Computed values

With r²SCAN ΔSCF on r²SCAN+rVV10 geometries, we obtain for a surface Hf atom (bonded to 6 O, and to N of the adsorbate; 3.2 Å below the adsorbate-free surface's top heavy atom) beside intact adsorbed SiH3(NMe2) on amorphous HfO2 with a surface OH density of 6.7 nm⁻² (areal coverage of 0.84 per square nanometer) (remark: its lab check passed, but had no case like this; one small patch, and a learned potential made the glass; less sure for a transition metal in a compound) a ΔE_B(Hf 4f7/2) relative to the substrate line of 0.24 eV, an initial-state part of BE(Hf 4f7/2) − BE(substrate Hf 4f7/2) of 0.21 eV and a final-state (screening) contribution to the Hf 4f7/2 binding energy shift from the substrate line of 0.03 eV.